compound; symmetry; case; method; result
MgRhIn; P4₂/mmc; -; r2SCAN; bulk modulus 97 GPa
ZrCuAl₄(116) surface; I4/mmm; -; r2SCAN; work function 4.45 eV
Sc5Ge3; P63/mcm; -; Meep, on r²SCAN; "wire-grid extinction ratio at 365 nm 21.4 dB; wire-grid transmittance at 365 nm 65 %"
sodium fluorotitanate (Na₂TiF₆); R3; -; r2SCAN; electronic permittivity by r2SCAN 2.00
Ca3AlSb3; Pnma; -; r2SCAN; energy of formation -1.02 eV/atom
LiZr3TaN6; Fdd2; -; r²SCAN with the gap of HSE06, with independent particles; "film's extinction coefficient k at 248 nm 1.20; film's refractive index n at 248 nm 2.48"
HfGeSi; Fdd2; -; r²SCAN+rVV10; energy of formation -0.48 eV/atom
MgPd₃O₇; P1̄; -; Meep, on r²SCAN with the gap of HSE06; "wire-grid extinction ratio at 365 nm 22.0 dB; wire-grid transmittance at 365 nm 68 %"
Hf2Ir4InSn; P4/mmm; gap: HSE06; PBEsol, with independent particles; "thickness for an optical density of 3 at 193 nm 42 nm; film's refractive index n at 193 nm 1.83; film's extinction coefficient k at 193 nm 2.52"
silicon(IV) sulfide (SiS₂); I4₁22; -; HSE06; computed band gap 3.60 eV
PaPo₂Te₃(021) surface; Cmcm; -; r²SCAN+rVV10; surface energy 0.20 J/m2
MgZn₂Sb₃; P2₁/c; -; r2SCAN; bulk modulus 41 GPa